Computed values

With CCSD(T)//ωB97X-D3(BJ), we obtain for gaseous HfCl2(OiPr) (name: dichloro(isopropoxo)hafnium) (remark: not checked against measurements) a vertical ionization energy of 7.24 eV, an adiabatic ionization potential of 6.99 eV, an EA (vertical) of 1.00 eV, an electron affinity E(optimized neutral) − E(optimized anion) of 1.06 eV and a vertical electron detachment energy of the anion of 1.14 eV.
With harmonic transition-state theory on r2SCAN+rVV10//rev-vdW-DF2, we obtain for the Al3Ti(110) surface reaction AlI3* → AlI2* + I* (Al-terminated slab, 17.1 at./nm² of preadsorbed Al) (supercell area of 1.4 nm²) (remark: the same calculation in rev-vdW-DF2 missed its lab check on clean surfaces' barriers; may be too fast, as any rise to the separated fragments isn't counted) a reactive sticking coefficient at 300 °C (log10) of 0.0.
Calculations on an O atom (bonded to 1 H at 0.98 Å, 1 Ga at 2.11 Å, 1 In at 2.24 Å and 1 Hf at 2.33 Å; bonded to the added H; 1.9 Å into the amorphous In3GaZn2O8 from the interface) at N on O's site with added H (charge +5; spin moment 1 μB; 1.8 Å into the amorphous In3GaZn2O8 from the interface) in a stack of amorphous In3GaZn2O8 capped with amorphous HfO2 with PBEsol ΔSCF on HSE06 geometries (remark: atoms' shifts narrowly missed their lab check; one small model of the interface; the mean of any spin-split line; includes a wider rearrangement of the stack; atoms move off their sites) yield a ΔBE (O 1s, same atom, with defect minus without) of 2.23 eV.
With transition-state theory on HSE06-D3(BJ)//r2SCAN+rVV10, we obtain for the reaction Sb(CH3)3(g) → Sb(CH3)2* + CH3* (dissociative adsorption; Sb(CH3)2 goes to the As atom and CH3 to the Ga atom) at two bonded surface atoms (bare Ga and bare As) on clean GaAs(110) surface (1.35 nm² supercell) (remark: r2SCAN+rVV10 missed its lab check on barriers; a higher saddle may lie on the way) a log rate (base 10, s⁻¹ per free site) with the gas at 1 Torr as the initial state, at 400 °C of -4.0, a log rate (base 10, s⁻¹ per free site) with the gas at 1 Torr as the initial state, at 550 °C of -3.1, a log rate (base 10, s⁻¹ per free site) with the gas at 1 Torr as the initial state, at 700 °C of -2.5, a log k (base 10, s⁻¹) referenced to the adsorbed state, T = 400 °C of -1.6, a log k (base 10, s⁻¹) referenced to the adsorbed state, T = 550 °C of 1.0 and a log k (base 10, s⁻¹) referenced to the adsorbed state, T = 700 °C of 2.8.